DFT results

Compound	System	Method	Result
reactant complex of the gas-phase ligand exchange Zr(N(CH3)2)4 + Al(CH3)3 → Zr(N(CH3)2)3(CH3) + Al(N(CH3)2)(CH3)2	in the singlet electronic state	ωB97X-D3(BJ)	Al-N internuclear distance for the bond formed in going from reactants to products 1.93 Å; bond order (Mayer) of the Al–N bond formed on going from reactants to products 0.53
isolated-molecule (gas-phase) reaction Al(N(CH₃)₂)3 + N₂H₄ → Al(N(CH₃)₂)2(NH₂NH) + HN(CH₃)₂	-	ωB97X-D3(BJ)	Al–N internuclear separation for the new bond in the first-listed product 1.81 Å; Mayer bond order (MBO) of the newly formed Al–N bond in the first product 1.36; q_Al (Hirshfeld, product 1) 0.54 e; distance between the newly bonded H and N atoms in the second product 1.01 Å; MBO of the newly formed H–N bond in product 2 0.98
product complex of the gas-phase ligand exchange Sb(N(CH3)2)3 + AlCl3 → Sb(N(CH3)2)2Cl + Al(N(CH3)2)Cl2	in the singlet electronic state	ωB97X-D3(BJ)	Al-N internuclear distance for the bond formed in going from reactants to products 1.86 Å; bond order (Mayer) of the Al–N bond formed on going from reactants to products 0.83
Al(CH₃)(NH₂)₂ + NH₃ → Al(NH₂)₃ + CH₄ (gas-phase protonolysis)	-	ωB97X-D3(BJ)	Al–N internuclear separation for the new bond in the first-listed product 1.77 Å; Mayer bond order (MBO) of the newly formed Al–N bond in the first product 1.17; q_Al (Hirshfeld, product 1) 0.60 e; distance between the newly bonded H and C atoms in the second product 1.10 Å; MBO of the newly formed H–C bond in product 2 1.00